DFT results

According to TASK, trigonal Ca1 O6 Pb1 Te1 (space group P312, #149) has a reciprocal of the direction-averaged inverse hole effective mass of 4.218 m_0.

According to r²SCAN, rhombohedral Mg2RuFeO6 (magnesium ruthenium iron oxide) (space group R3, #146) (R3 site ordering, fraction of unlike pairs = 100%) (remark: doubtful: the run may have ended in a false, metastable or unconverged electronic or spin state) has a largest on-site spin moment of 2.699 Bohr magnetons.

At the MACE-MPA-0 (machine-learned potential) level, tetragonal Pd4In3 intermetallic (space group I4/mmm, #139) shows a volume of 18.2 A^3/atom.

At the PET-OMat-S (machine-learned potential) level, Cd3HgSe2Te2 (space group Amm2) shows a volume of 33.2 A^3/atom.

According to PET-MAD-S 1.6+D3(BJ) (machine-learned potential), tetragonal AlVO4 (aluminum vanadium oxide) (space group I4_1/amd, #141) has a volume of 10.8 A^3/atom.

According to LDA, cubic TiRhCuSn intermetallic (space group F-43m, #216) (remark: doubtful: the gap is so narrow that the bands may be crossed or inverted) has a calculated band gap of 0.05 eV.

According to HSE06, Pb2HgO2Cl2 (space group C2/m) (+2.4% biaxial strain in the (010) plane) has an E_onset (α = 10 μm⁻¹) of 4.027 eV, a power reflection coefficient at 589 nm of 14.83 %, a n(589 nm) of 2.252, an optical constant k at λ = 589 nm of 0.000, a n(193 nm) of 2.239 and an optical constant k at λ = 193 nm of 1.311.

At the r²SCAN level, tetragonal Nb5Si3 (niobium silicide) (space group I4/mcm, #140) (under biaxial strain of -1.2% in the (110) plane) shows a unit cell dimension a of 6.573 Å, a c lattice constant of 11.74 Å, a theoretical density of 7.189 g/cc, an average distance from each atom to its closest neighbor of 2.551 Å, a min. Nb–1NN distance of 2.569 Å and a maximum first-shell Nb–neighbour separation r_max of 3.227 Å. In experiments on unstrained Nb5Si3 (β, I4/mcm), the density is 7.19 g/cm³ (X-ray). In experiments on unstrained Nb5Si3 (β, W5Si3 type, I4/mcm), a = 10.026, c = 5.071 Å.

According to HSE06, monoclinic Pd7AuAl8 intermetallic (space group Cm, #8) has a density of states N(E) averaged over approximately E_F ± 0.4 eV of 0.297 states/eV per atom.

At the PBEsol level, rhombohedral V3CoNi3Si5 (vanadium cobalt nickel silicide) (space group R3m, #160) shows a formation enthalpy of -0.33 eV per atom.

At the rVV10 level, triclinic C28H14Cl2N4 (space group P-1, #2) ((001) biaxial strain, ε_∥ = +2.25%, ε_⊥ = 0) (remark: without LO-TO splitting) shows a highest phonon wavenumber at q = 0 (without LO–TO splitting) of 3118 cm^-1.

According to HSE06+D3, tetragonal Ag4 F2 Se1 (space group I4/mmm, #139) has a volume of 21.3 A^3/atom.